Simulation summary

Formula	Symmetry	Case	Method	Lowest zone-center optical phonon frequency (negative if imaginary) [1/cm]
zinc-blende gallium(III) arsenide	-	-3% biaxial strain in the (001) plane, other dimensions held	DFT-LDA	289.0
Ca2AlTaO6	P4/mmm	-	r2SCAN+D3(BJ)	-83.00
trigonal Pb₂SnI₆	P3̄m1, No. 164	-	DFT-LDA	19.61
tetragonal RuCo₂PtSi₈	P4/mmm, No. 123	-	MACE-MPA-0 (machine-learned potential)	67.92
anti-Ruddlesden-Popper Ca₄Sb₂O	-	-	DFT (PBE)	56.07
tetragonal Sr₂HfPbO₆	P4/mmm, No. 123	-	DFT (PBEsol)	-91.88
antifluorite Li2Te	Fm-3m	+1.5% uniaxial strain along [001]	DFT (PBE)	242.7
Ga2Ni2Sn	P4/mbm	-	SevenNet-0 (machine-learned potential)	58.83
tetragonal GaAl₃N₄	P4̄m2, No. 115	-2.4% biaxial strain in the (110) plane	DFT (PBEsol)	183.5
As2Si3O9	P63/m	-	MACE-MPA-0+D3(BJ) (machine-learned potential)	63.87
tetragonal Ca₆SnGeO₂	P4/mmm, No. 123	-	DFT-LDA	54.15
tetragonal ThTc₂Si₂	I4/mmm, No. 139	+0.8% biaxial strain in the (001) plane	r2SCAN meta-GGA	75.44
hexagonal NaAuHg	P6̄m2, No. 187	-	DFT (PBE)	39.36
orthorhombic In₆P₅As	C222, No. 21	-0.8% biaxial strain in the (001) plane	PET-MAD-S 1.6 (machine-learned potential)	59.90
hexagonal close-packed magnesium metal	-	+3% biaxial strain in the (10-10) plane	DFT (PBEsol)	112.8
tetragonal SnPbSi₁₄	P4̄2m, No. 111	-	PET-OMat-S (machine-learned potential)	65.59